We ran ωB97M-V/SMD//B3LYP-D4 on the aqueous cleavage of the Si-Cl bond of Si(SiH3)3-Cl (a cluster model of silicon after a halogen's etch) by HF2⁻ (2 further explicit waters, etchant at 1 mol/L, associative path) (remark: this method missed its lab check; in ωB97M-V/SMD it lies below a neighboring minimum, so is no barrier from that side) and found that its free energy of the Si–F bond-forming transition state TS1 relative to the isolated reactants at 25 °C is 13.5 kJ mol⁻¹. We ran r²SCAN-D4/SMD//B3LYP-D4 on the cleavage of the Si–N bond in the silicon nitride model cluster Si(NH2)F2-N(SiH3)2 by aqueous HF2⁻ in the presence of NH4⁺ (reactants plus 3 explicit H2O, preformed etchant complex conc. 1 M, associative mechanism) (remark: this method missed its lab check; in ωB97M-V/SMD it lies below a neighboring minimum, so is no barrier from that side) and found that its G(TS1) − G(separated reactants) for Si–F bond formation with H transfer at 25 °C is 28.0 kJ mol⁻¹ and its Gibbs free energy change at 25 °C from the separated reactants to transition state 4 (H-transfer step) is -61.2 kJ mol⁻¹. We ran LC-ωPBE-D3(BJ)/SMD//B3LYP-D4 on the aqueous cleavage of the Si-C bond of SiF3-CH=CH2 (a cluster model of a low-k film, as made or after a plasma) by acid hydrolysis with H3O⁺ (explicit solvation by 3 further H2O, 1 mol dm⁻³ etchant, by an associative mechanism) (remark: this method missed its lab check; no saddle was found, so a constrained structure stands in for it; in ωB97M-V/SMD it lies below a neighboring minimum, so is no barrier from that side; probably too high, as the hydronium must stay beside the bond) and found that its free energy of the Si–O bond-forming transition state TS1 relative to the isolated reactants at 25 °C is 54.5 kJ mol⁻¹. When the cleavage of the Ge–O bond by aqueous F⁻ in the Ge(OH)-OGeOH cluster model of GeO (explicit solvation by 3 further H2O, 1 mol dm⁻³ etchant, by an associative mechanism) is calculated with PBE0-D3(BJ)/SMD//B3LYP-D4 (remark: this method missed its lab check; no saddle was found, so a constrained structure stands in for it; in ωB97M-V/SMD it lies below a neighboring minimum, so is no barrier from that side), the free energy of the Ge–O bond-forming transition state TS1 relative to the isolated reactants at 25 °C is 21.8 kJ mol⁻¹. When Ge-Si bond oxidation by H2O2 + HF in water (SiGe, cluster model Ge(SiH3)3-SiH3) (3 additional explicit water molecules, 1 M preassociated etchant, stepwise oxidation) is calculated with LC-ωPBE-D3(BJ)/SMD//B3LYP-D4 (remark: this method missed its lab check; in ωB97M-V/SMD it lies below a neighboring minimum, so is no barrier from that side), the G(TS1) − ΣG(isolated reactants) at 25 °C (Si–O bond formation and 2 H transfers) is 99.5 kJ mol⁻¹. We ran ωB97M-V/C-PCM//B3LYP-D4 on Ga–P bond cleavage in Ga(OH)2(H2O)-PH2 (a cluster model of GaP) by HBr in aqueous solution (pathway with the new ligand coordinating to the metal first, 3 additional explicit waters, preformed etchant complex at 1 mol/L) (remark: this method missed its lab check; the vibrations don't confirm a saddle; includes the metal's uptake of water; the metal may hold too few waters) and found that its free energy of the Ga–Br bond-forming transition state TS1 relative to the isolated reactants at 25 °C is -35.5 kJ mol⁻¹. We ran LC-ωPBE-D3(BJ)/SMD//B3LYP-D4 on the aqueous cleavage of the Al-O bond of [Al(OH)3-OSi(OH)3]⁻ (a cluster model of a silicate of Al) by H2O2 (keeping its O-O bond) (plus 3 explicit H2O, etchant conc. 1 M, route beginning with attachment of the incoming group to the metal) (remark: this method missed its lab check; includes the metal's uptake of water; the metal may hold too few waters; forms with a further bridge, which can be much lower, were left out) and found that its G(TS1) − G(separated reactants) for Al–O bond formation with H transfer at 25 °C is 53.8 kJ mol⁻¹. We ran ωB97M-V/C-PCM//B3LYP-D4 on the aqueous cleavage of the Ge-Ge bond of Ge(OH)F2-GeH3 (a cluster model of germanium) by HF2⁻ (3 further explicit waters, etchant at 1 mol/L, associative path) (remark: this method missed its lab check; no saddle was found, so a constrained structure stands in for it) and found that its free energy of the Ge–F bond-forming transition state TS1 relative to the isolated reactants at 25 °C is 22.7 kJ mol⁻¹. When the cleavage of the Si–Ge bond by aqueous F⁻ in the SiH2(OH)-GeH3 cluster model of SiGe (explicit solvation by 3 further H2O, 1 mol dm⁻³ etchant, by an associative mechanism) is calculated with r²SCAN-D4/SMD//B3LYP-D4 (remark: this method missed its lab check; no saddle was found, so a constrained structure stands in for it), the free energy of the Si–F bond-forming transition state TS1 relative to the isolated reactants at 25 °C is 30.5 kJ mol⁻¹. When P-O acid hydrolysis of PH(O)(OCH2CH3)-OCH2CH3 by H3O⁺(aq) (explicit solvation by 3 further H2O, 1 mol dm⁻³ etchant, by an associative mechanism) is calculated with ωB97M-V/SMD//B3LYP-D4 (remark: this method missed its lab check; probably too high, as the hydronium must stay beside the bond), the G(TS1) − ΣG(isolated reactants) at 25 °C (P–O bond formation and 2 H transfers) is 116.1 kJ mol⁻¹ and the G(product complex) − G(separated reactants) at 25 °C is 23.2 kJ mol⁻¹. When the aqueous cleavage of the Si-Si bond of Si(OH)F-Si on an edge of a ten-atom silicon cage capped with H, as on a (100) face (a cluster model of silicon), by F⁻ with NH4⁺ (reactants plus 3 explicit H2O, preformed etchant complex conc. 1 M, associative mechanism) is calculated with LC-ωPBE-D3(BJ)/SMD//B3LYP-D4 (remark: this method missed its lab check; in ωB97M-V/SMD it lies below a neighboring minimum, so is no barrier from that side), the free energy of the Si–F bond-forming transition state TS1 relative to the isolated reactants at 25 °C is 18.9 kJ mol⁻¹. We ran LC-ωPBE-D3(BJ)/SMD//B3LYP-D4 on the cleavage of the Ta–O bond by aqueous F⁻ in the TaO(OH)2-OTaO(OH)2 cluster model of Ta2O5 (1 more explicit water molecule(s), etchant 1 M, mechanism in which the metal first takes up the new group) (remark: this method missed its lab check; in ωB97M-V/SMD it lies below a neighboring minimum, so is no barrier from that side; includes the metal's uptake of water; the metal may hold too few waters; with so few waters the separated reactants lie too high, so the etchant seems too reactive; forms with a further bridge, which can be much lower, were left out) and found that its free energy of the Ta–F bond-forming transition state TS1 relative to the isolated reactants at 25 °C is -39.4 kJ mol⁻¹. When the aqueous cleavage of the Ge-Ge bond of GeH2(GeH3)-GeH3 (a cluster model of germanium) by HF2⁻ (4 further explicit waters, etchant at 1 mol/L, direct path with no adduct) is calculated with ωB97M-V/SMD//B3LYP-D4 (remark: this method missed its lab check; no saddle was found, so a constrained structure stands in for it), the free energy of TS1 (forming Ge-F, breaking Ge-Ge) relative to isolated reactants at 25 °C is 143.0 kJ mol⁻¹. We ran ωB97M-V/C-PCM//B3LYP-D4 on the oxidation of the Si–Ge bond in the SiGe cluster model SiH2(GeH3)-GeH3 by H2O2 in aqueous solution (explicit solvation by 6 extra waters, 1 molar etchant, oxidation in more than one elementary step) (remark: this method missed its lab check; in ωB97M-V/SMD it lies below a neighboring minimum, so is no barrier from that side) and found that its G(TS1) − G(separated reactants) for Si–O bond formation with H transfer at 25 °C is 92.9 kJ mol⁻¹. When the Si–Si oxidation reaction between the HO2⁻ anion and the SiH2(SiH3)–SiH3 molecular cluster model of silicon in water (explicit solvation by 2 extra waters, 1 molar etchant, oxidation in more than one elementary step) is calculated with ωB97M-V/C-PCM//B3LYP-D4 (remark: this method missed its lab check; the vibrations don't confirm a saddle), the free energy of the Si–O bond-forming transition state TS1 relative to the isolated reactants at 25 °C is 29.4 kJ mol⁻¹. When HCl-assisted oxidation of Si(OSiH3)(SiH3)2-H at its Si-H bond by H2O2 in aqueous solution (Si native oxide cluster model) (3 additional explicit water molecules, 1 M preassociated etchant, stepwise oxidation) is calculated with ωB97M-V/SMD//B3LYP-D4 (remark: this method missed its lab check; in ωB97M-V/SMD it lies below a neighboring minimum, so is no barrier from that side), the G(TS1) − ΣG(isolated reactants) at 25 °C (Si–O bond formation and 2 H transfers) is 101.1 kJ mol⁻¹. We ran r²SCAN-D4/SMD//B3LYP-D4 on the aqueous cleavage of the Si-O bond of Si(OH)3-OAs(OH)2 (a cluster model of arsenic-doped oxide) by H3PO4 with H3O⁺ (reactants plus 3 explicit H2O, preformed etchant complex conc. 1 M, associative mechanism) (remark: this method missed its lab check) and found that its G(TS1) − G(separated reactants) for Si–O bond formation with H transfer at 25 °C is 40.1 kJ mol⁻¹, its ΔG(separated reactants → intermediate adduct) at 25 °C is 30.0 kJ mol⁻¹, its free energy of the second transition state (Si–O bond breaking and 2 hydrogen transfers) with respect to the isolated reactants at 25 °C is 49.4 kJ mol⁻¹ and its G(product complex) − G(separated reactants) at 25 °C is 4.8 kJ mol⁻¹. When the aqueous cleavage of the Si-N bond of SiF3-N(SiH3)2 (a cluster model of silicon nitride) by HF (4 further explicit waters, etchant at 1 mol/L, associative path) is calculated with r²SCAN-D4/SMD//B3LYP-D4 (remark: this method missed its lab check; in ωB97M-V/SMD it lies below a neighboring minimum, so is no barrier from that side), the G(TS1) − G(separated reactants) for Si–F bond formation with H transfer at 25 °C is 27.6 kJ mol⁻¹.